hydroxylated monoclinic HfO2(-111), with 2.3 terminal OH, 2.3 bridging OH and 2.3 H2O per nm², reaction O-H* + SiMe3(NMe2) → O-SiMe3* + HNMe2 (first ligand exchange), lateral cell size 1.31 nm² by RPBE//r²SCAN+rVV10 (remark: r2SCAN+rVV10 missed its lab check on barriers; a higher saddle may lie on the way; a lower path may exist) => E_act (adsorbed reactants → TS) 0.61 eV, transition-state energy relative to the separated reactants 1.10 eV
Ge(100)-(2×1), with one Cl on each dimer atom, etch step (*Ge)2(*GeCl)GeCl + HF(g) → (*Ge)2GeClF + *GeHCl (HF breaking the Ge-Ge dimer bond), 1.28 nm² cell by RPBE//r²SCAN+rVV10 (remark: r2SCAN+rVV10 missed its lab check on barriers) => E_act (adsorbed reactants → TS) 1.57 eV, transition-state energy relative to the separated reactants 1.78 eV, Ea (reverse) 0.53 eV, overall reaction barrier, taken as the greatest climb from any state to one after it 1.78 eV
clean vicinal Si(001)-2×1 with rebonded SB steps, reaction SiHCl(g) → SiHCl* (addition to dangling bonds; the Si atom bridges the two sites) at the two atoms of the upper terrace's last dimer (bare Si and bare Si), lateral cell area of 4.73 nm² by r²SCAN+rVV10 (remark: this method missed its lab check on barriers; no saddle was found; the steps were kept buckled, though a level form with spins is lower in some methods) => activation energy from the start of the reaction path 0.00 eV
α-cristobalite SiO2(101) with 4.9 single silanols per nm², reaction O-Hf(C5H5)(NMe2)2* + NH3 → O-Hf(C5H5)(NH2)(NMe2)* + HNMe2 (co-reactant's ligand exchange; following O-H* + HfCp(NMe2)3 → O-Hf(C5H5)(NMe2)2* + HNMe2; the grafted Hf is bonded to one O of the surface), 1.63 nm² cell by ωB97M-V//r²SCAN+rVV10 (remark: r2SCAN+rVV10 missed its lab check on barriers; a higher saddle may lie on the way; a lower path may exist) => barrier height referenced to the adsorbed state 1.15 eV, transition-state energy relative to the separated reactants 0.48 eV
(0001) surface of β-Si3N4 terminated by NH2 (6.0 nm⁻²) and NH (6.0 nm⁻²), etch step (*N)2(*NH)SiBr + HF(g) + H2O(g) → (*N)2SiBrF···*NH2 + H2O(g) (HF adding across the Si-N back bond (to *NH), with H2O as the proton's relay), 1.50 nm² slab model by rev-vdW-DF2//r²SCAN+rVV10 (remark: r2SCAN+rVV10 missed its lab check on barriers) => E_act (adsorbed reactants → TS) 1.51 eV, transition-state energy relative to the separated reactants 0.39 eV
clean InP (110), reaction Te (adatom) + P (top layer) → Te (top layer) + P (adatom) (an adatom's exchange into the top layer), lateral cell area of 1.47 nm² by HSE06-D3(BJ)//r²SCAN+rVV10 (remark: not checked against measurements; a lower path may exist) => activation energy 1.65 eV, energy barrier of the reverse step 0.99 eV
Cu2O(100) with bridging OH at an areal density of 5.6/nm², standing in for copper's native oxide, reaction O-H* + MoCl5 → O-MoCl4* + HCl, slab cell with a surface area of 1.43 nm² by optB88-vdW//r²SCAN+rVV10 (remark: r2SCAN+rVV10 missed its lab check on barriers; a lower path may exist; an electron probably moves on adsorption; includes a rearrangement of the surface) => surface reaction barrier starting from the adsorbed state 0.37 eV
bare GaN(10-10) slab, etch step *Ga + *NH2 + HF(g) → *Ga-F + NH3(g) (HF turning NH2 into NH3; once the site has reacted with 2 HF), 0.99 nm² slab model by r²SCAN+rVV10 (remark: not checked against measurements) => E_act (adsorbed reactants → TS) 1.71 eV, transition-state energy relative to the separated reactants 0.70 eV, reverse barrier from the adsorbed products 0.83 eV